Computed values

Q: What does r2SCAN+U+rVV10 and HSE06 give for Cl4 Co1 Cs2 in Pnma, #62?
A: The frequency of the highest polar LO mode is 338 cm^-1.

Q: What does r2SCAN and r2SCAN+rVV10 give for Ba2P7I in P21/m?
A: The frequency of the highest polar LO mode is 472 cm^-1.

Task: estimate the r²SCAN result for ZnO in P63mc.
Answer: frequency of the highest polar LO mode 562 cm^-1
Measurements on ZnO (hexagonal, P63mc) find a zone-centre LO phonon of 72 meV (300 K).

Task: estimate the r²SCAN result for orthorhombic Sr₂ScGaO₅.
Answer: frequency of the highest polar LO mode 735 cm^-1

Q: What does r2SCAN and r2SCAN+rVV10 give for BiSbS3 in Pnma?
A: The frequency of the highest polar LO mode is 314 cm^-1.

Task: estimate the r2SCAN and HSE06 result for Ba2 Ir1 O5 in Pnma, #62.
Answer: frequency of the highest polar LO mode 742 cm^-1

Q: What does r²SCAN give for Ag1 La1 O7 Ta2 in I4̄m2, #119?
A: The frequency of the highest polar LO mode is 898 cm^-1.

Q: What does r2SCAN+U and HSE06 give for Fe1 Mn2 O6 Ta1 in R3, #146?
A: The frequency of the highest polar LO mode is 789 cm^-1.

Q: What does r2SCAN+rVV10 and HSE06 give for C₂H₃MnN₉O in P2₁/c, #14?
A: The frequency of the highest polar LO mode is 3370 cm^-1.

Q: What does r²SCAN give for Cu6SnWSe8 in F-43m?
A: The frequency of the highest polar LO mode is 288 cm^-1.

Task: estimate the r²SCAN result for As2 Ba1 O8 Pt1 in C2/m, #12.
Answer: frequency of the highest polar LO mode 903 cm^-1

Task: estimate the r²SCAN result for Mg1 O5 Te2 in Pbcn, #60.
Answer: frequency of the highest polar LO mode 805 cm^-1

Task: estimate the r2SCAN+U and HSE06 result for F6 Ni1 Pb1 in R3̄, #148.
Answer: frequency of the highest polar LO mode 570 cm^-1

Task: estimate the r²SCAN result for MgF2 in Pbcn.
Answer: frequency of the highest polar LO mode 625 cm^-1

Q: What does r2SCAN and HSE06 give for O6 Ru1 Sc1 Sr2 in C2/m, #12?
A: The frequency of the highest polar LO mode is 782 cm^-1.

Q: What does r²SCAN give for Ruddlesden-Popper Ca₄Ti₃O₁₀?
A: The frequency of the highest polar LO mode is 801 cm^-1.

Q: What does r2SCAN and r2SCAN+rVV10 give for MgZnTe2 in Pmn21?
A: The frequency of the highest polar LO mode is 286 cm^-1.

Q: What does r²SCAN give for K1 O2 Y1 in R3̄m, #166?
A: The frequency of the highest polar LO mode is 543 cm^-1.

Q: What does r2SCAN and r2SCAN+rVV10 give for Ba2 Ca1 Se4 Sr1 in P2/m, #10?
A: The frequency of the highest polar LO mode is 218 cm^-1.

Task: estimate the r2SCAN and HSE06 result for Cr3 In1 Mg2 S8 in R3̄m, #166.
Answer: frequency of the highest polar LO mode 407 cm^-1

Q: What does r2SCAN and r2SCAN+rVV10 give for Be1 Te2 Zn1 in P4̄m2, #115?
A: The frequency of the highest polar LO mode is 484 cm^-1.

Task: estimate the r²SCAN result for Be1 S2 Zn1 in P4̄m2, #115.
Answer: frequency of the highest polar LO mode 613 cm^-1

Task: estimate the r2SCAN+U and HSE06 result for Ba2 O6 Ta1 V1 in I4/mmm, #139.
Answer: frequency of the highest polar LO mode 711 cm^-1

Task: estimate the r²SCAN result for Au3 Bi1 O6 in C2/m, #12.
Answer: frequency of the highest polar LO mode 703 cm^-1

Q: What does r2SCAN and r2SCAN+rVV10 give for ordered Cd₀.₅Zn₀.₅Se in Cm, #8?
A: The frequency of the highest polar LO mode is 239 cm^-1.

Task: estimate the r²SCAN result for danburite (CaSi₂B₂O₈).
Answer: frequency of the highest polar LO mode 1214 cm^-1

Task: estimate the r2SCAN+U and HSE06 result for Ba1 Li2 Mn1 O8 V2 in P3̄, #147.
Answer: frequency of the highest polar LO mode 936 cm^-1

Q: What does r²SCAN give for Ca2 O4 Ti1 in Fddd, #70?
A: The frequency of the highest polar LO mode is 821 cm^-1.

Task: estimate the r2SCAN and r2SCAN+rVV10 result for Ho(OH)2Cl in P21/m.
Answer: frequency of the highest polar LO mode 3721 cm^-1

Task: estimate the r2SCAN and r2SCAN+rVV10 result for AgInTeS in Cc.
Answer: frequency of the highest polar LO mode 325 cm^-1

Q: What does r²SCAN give for YAlCO in P63mc?
A: The frequency of the highest polar LO mode is 796 cm^-1.

Q: What does r2SCAN and r2SCAN+rVV10 give for Ba4SnTe5 in I4?
A: The frequency of the highest polar LO mode is 145 cm^-1.